Computed values

Calculations on an O atom (bonded to O and 2 Hf of the surface) of adsorbed atomic O on amorphous HfO2 bearing 6.7 OH groups per square nanometer (coverage 0.84 × 10¹⁴ cm⁻²) with r²SCAN on r²SCAN+rVV10 geometries (remark: one small patch, and a learned potential made the glass; a bond of the surface opens) yield an O Bader charge (ground state) of -0.68 e.
Calculations on N_Al in NiAl(110) (top surface layer, Al/Ni-terminated) (relaxed N position: off-site) with rev-vdW-DF2 (remark: this method missed its lab check on pure metals) yield a substitutional impurity formation energy (μ_N set by gaseous NH3 minus 3/2 H2, μ_Al by bulk solid Al) of 2.77 eV and a solute segregation energy (zero at the corresponding site 4.2 Å deep, negative where this site is more stable) of -1.41 eV.
Calculations on the reaction SiH3CH3(g) → SiH2CH3* + H* (dissociative adsorption) at two bonded surface atoms (bare Si and bare Si) on otherwise H-passivated Si(110) surface (1.25 nm² supercell) with transition-state theory on HSE06-D3(BJ)//r²SCAN+rVV10 with a ωB97M-V cluster correction (remark: r2SCAN+rVV10 missed its lab check on barriers) yield a lg(k/s⁻¹), adsorbed state → TS, at 800 °C of 10.0 and a lg(k/s⁻¹), adsorbed state → TS, at 1000 °C of 10.3.
Calculations on InP:C (F-43m, [C] = 1.2×10²¹ cm⁻³, 6.25% of the P sublattice) (periodic dopant array, charge state q = 0, cell fixed to the undoped r2SCAN+rVV10 lattice, no SOC) with HSE06 on r²SCAN geometries (remark: not checked against measurements) yield a change in VBM energy due to doping, with the host atom cores as reference of 0.110 eV, a spectral weight PKm(k) of the valence band edge state of 98 %, a C share of the VB edge of 5.0 %, a doping-induced conduction band edge shift (aligned at the host cores) of -0.113 eV, a conduction-band-edge spectral weight after doping of 96 % and a proportion of the CBM wavefunction residing on C of 4.2 %.
With DFT-PBEsol, we obtain for cation-deficient wurtzite ZnO with 6.25% of cation sites vacant to compensate In on 12.5% of cation sites (no applied stress, one SQS realization with cell contents Zn39In6O48) (remark: not checked against measurements; the gap is narrow, which makes responses unsure) a stiffened longitudinal acoustic velocity along c of 5.40 km/s.
Calculations on indium and tantalum co-doped HfO2, monoclinic P21/c polymorph, 12.5% and 12.5% of cation sites respectively (no applied stress, one SQS realization with cell contents Hf24In4Ta4O64) with r²SCAN+rVV10 yield a monoclinic angle of 99.0 deg and a cell volume divided by the number of cation sites of 34.15 Å³.
Calculations on the Ge_B defect in zincblende boron phosphide (F-43m) (in the q = +1 charge state) with DFT-PBEsol (remark: from a small supercell, whose images affect the defect strongly) yield a distance between Ge and its 4 nearest P neighbours of 2.21 Å and a Ge–P bond-stretching stiffness for each of the 4 P atoms closest to Ge of 14.3 eV/Å².
With DFT-r2SCAN, we obtain for an H that isn't a hydroxyl's at an O vacancy holding one H (charge 0; with one electron trapped on metals) in amorphous form of Ga2O3 (remark: not checked against measurements; a learned potential made the glass; such forms are almost never the stable ones; some sites may ionize in a larger cell) an isotropic ¹H hyperfine coupling (mean over the 3 sites where it's bonded to 3 Ga) of 95 MHz.
Calculations on an O atom (bonded to 2 In and 1 Zn; 3.80 Å from the defect) at interstitial H (charge +1; as a hydroxyl; nearest metals Ga at 2.3 Å, Ga at 2.4 Å, Zn at 2.6 Å, Zn at 2.6 Å and Ga at 2.9 Å) in amorphous InGaZnO4 with HSE06 on r²SCAN geometries (remark: such values missed their lab check; a learned potential made the glass) yield a ¹⁷O QCC (C_Q) of 3.80 MHz.
With a mean-field microkinetic model on rev-vdW-DF2 (worse than guessing on published processes), we obtain for thermal ALD of Rh on Rh(111) from Rh(EtCp)(cod), then HI, then H2 (doses: 10 Pa for 2 s then 100 Pa for 10 s then 100 Pa for 10 s, with 5 s purges, cod: 1,5-cyclooctadiene) (remark: this model missed its lab check; the model has no sink for the precursor's carbon, so any that stays limits growth; no growth of Rh, with solid C favoured; that may be false, as this functional puts deposition too far uphill; not yet steady) a net Rh GPC at 200 °C of 0.0057 atoms/nm².
With r²SCAN + Landauer transport, we obtain for the Σ65 (11 3 0)[001] symmetric tilt grain boundary in bcc Ta (remark: this method missed its lab check) an area-normalized resistance of 0.632 fΩ m², an average reflection probability R of 52.8 % and a specific Landauer conductance (per unit area) of 0.8350 ×10¹⁵ S/m².
With PBE0-D3(BJ)/SMD//B3LYP-D4, we obtain for the aqueous cleavage of the Si-Si bond of Si(OSiH3)3-SiH3 (a cluster model of silicon under its native oxide) by HF (3 additional explicit H₂O, etchant at 1 mol L⁻¹, associative reaction path) (remark: this method missed its lab check) a product-complex free energy at 25 °C, referenced to the free reactants of -65.9 kJ mol⁻¹.
With r²SCAN+rVV10//rev-vdW-DF2, we obtain for the reaction AlH(dmap)* → Al(dmap)* + H* on Cu(111) (dmap: 1-dimethylamino-2-propoxide) (remark: this method puts whole depositions too far uphill) a reaction energy at infinite separation of the adsorbed species of -0.15 eV.
With r²SCAN ΔSCF on r²SCAN+rVV10 geometries, we obtain for a Sn atom (in F3Sn; bonded to 3 F, and to 2 O of the surface) of reacted SnF4 (split into F3HOSn (with OH from the slab, on O) and F (on Al)) on hydroxylated α-Al2O3(0001), with 15.3 bridging OH per nm² (coverage 0.73 per nm²) (remark: not checked against measurements; other products may be lower; less sure, as electrons probably drifted into a level that the hole pulls down) a XPS chemical shift of Sn 3d5/2 vs. Sn bonded to 4 F in SnF4(g) of -3.98 eV and a final-state relaxation contribution to the Sn 3d5/2 chemical shift from tin bonded to 4 fluorine atoms in the free SnF4 molecule of -1.59 eV.
With r²SCAN-D4/SMD//B3LYP-D4, we obtain for the aqueous cleavage of the Si-C bond of Si(OH)3-CH2SiH3 (a cluster model of SiC or SiCO) by OH⁻ with N(CH3)4⁺ (3 extra explicit H2O, [preassociated etchant] = 1 M, associative mechanism) (remark: this method missed its lab check) an activation free energy at 25 °C (largest rise from the reactants or any earlier minimum) of 109.2 kJ mol⁻¹ and a common logarithm of the transition-state theory (TST) rate per bond per second with 1 molar pre-associated etchant at 25 °C of -6.3.
Calculations on C at the Σ5 (210)[001] symmetric tilt grain boundary in fcc Ir (interstitial site, solute coverage 1.21 atoms/nm²) with PBEsol + Landauer transport (remark: the same calculation in r2SCAN missed its lab check on pure metals' clean boundaries; may not be converged) yield a solute contribution to the specific grain boundary resistance of 0.006 fΩ m², an area-normalized resistance of 0.454 fΩ m², an average reflection probability R of 48.4 % and a specific Landauer conductance (per unit area) of 1.066 ×10¹⁵ S/m².